First-principles data

## Al2MgO4 spinel, W_Al
HSE06 results
shortest W–O separation, defect charge 0: 2.09 Å
tungsten displacement from the lattice site in the 0 charge state: 0.00 Å
shortest W–O separation, defect charge -1: 2.14 Å
tungsten displacement from the lattice site in the -1 charge state: 0.02 Å